First-principles data

Within GGA-PBEsol, a neutral Nb-on-Hf antisite in HfNbCN (R3m) (28-atom cell) is found to have a density of states within about 0.4 eV of the Fermi energy of 0.320 states/eV per atom.

I substituting for Br in PbFBr (P4/nmm) (1 in 8) was studied in GGA-PBE, where its theoretical width of the largest electronic gap close to E$_F$ equals 2.414 eV and its theoretical gap between the highest occupied and lowest unoccupied levels equals 2.414 eV.

Within PBE+rVV10L, the neutral Te$_{\mathrm{i}}$ defect in In$_2$Ga$_2$Se$_3$Te (P3m1, no. 156) (relative to the pure elements, supercell of 32 atoms) (remark: doubtful: it includes the strain energy of another functional's geometry) is found to have a defect formation energy of 2.34 eV.

The B$_{\mathrm{C}}$ defect in HfZr$_2$CN$_2$ (P$\bar{3}$m1, no. 164) (substitution level 1/4) was studied in AM05, where its density of states within about 0.4 eV of the Fermi energy equals 0.273 states/eV per atom.

Within GGA-PBEsol, the Ti$_{\mathrm{Sc}}$ defect in C15 ScAl$_2$ (substitution level 1/8) is found to have a density of states within about 0.4 eV of the Fermi energy of 0.537 states/eV per atom.

Within GGA-PBE, the (100) surface of TaMo (Cmmm) (8.1 Å film) is found to have an average nearest-neighbor distance of 2.679 Å, a slab thickness d between the centres of the outermost atoms of 6.295 Å and a shortest interatomic distance d$_{min}$ of 2.622 Å.

The (1 1 0) surface plane of L10 AuCu (d$_{slab}$ = 10.1 Å) was studied in GGA-PBE, where its E$_{vac}$ − E$_F$ equals 4.80 eV.

The (10$\bar{1}$0) surface plane of Pt$_2$Al$_3$ (P$\bar{3}$m1, no. 164) (d$_{slab}$ = 14.6 Å) was studied in PW91, where its density of states within about 0.2 eV of the Fermi energy equals 0.232 states/eV per atom.

Within GGA-PBE, the (1 0 0) surface plane of ordered Ga$_{0.2}$Al$_{0.8}$Sb (Imm2, no. 44) (d$_{slab}$ = 8.7 Å) is found to have a theoretical minimum direct energy gap of 0.737 eV. In the lab, Ga0.2Al0.8Sb (alloy, F-43m) shows a band gap of 1.49 eV (300 K, cast ingot, p-type 8.6e17 to 2.8e18 cm-3, optical).

Al$_4$P$_2$AsSb (R3m, no. 160) was studied in GGA-PBE, where its theoretical minimum direct energy gap equals 0.611 eV.

Within GGA-PBE, the neutral Cu$_{\mathrm{i}}$ defect in spinel zinc indate (calculated in a cell of 28 atoms) is found to have a theoretical width of the largest electronic gap close to E$_F$ of 0.287 eV and a theoretical gap between the highest occupied and lowest unoccupied levels of 0.000 eV.

The neutral O$_{\mathrm{i}}$ defect in ordered Hf$_{0.5}$Zr$_{0.5}$O$_2$ (Cmmm, no. 65) (calculated in a cell of 24 atoms) was studied in HSE06@PBE, where its theoretical width of the largest electronic gap close to E$_F$ equals 5.624 eV and its theoretical gap between the highest occupied and lowest unoccupied levels equals 5.624 eV.

Ba$_2$Ca$_2$LiMg$_3$Zn$_4$ (Pm, no. 6) was studied in GGA-PBE, where its enthalpy of formation equals -0.12 eV per atom.

The (1 0 0) surface plane of orthorhombic platinum silicide (d$_{slab}$ = 8.4 Å) was studied in r²SCAN (remark: doubtful), where its density of states within about 0.2 eV of the Fermi energy equals 0.317 states/eV per atom.

Within GGA-PBE, Cs$_2$ZnCdCl$_3$Br$_3$ (P3m1, no. 156) is found to have an electron band mass of 0.39 m0.

The (1 1 0) surface plane of ordered Ge$_{0.5}$Si$_{0.5}$O$_2$ (C222$_1$, no. 20) (d$_{slab}$ = 15.0 Å) was studied in GGA-PBE, where its theoretical minimum direct energy gap equals 4.027 eV.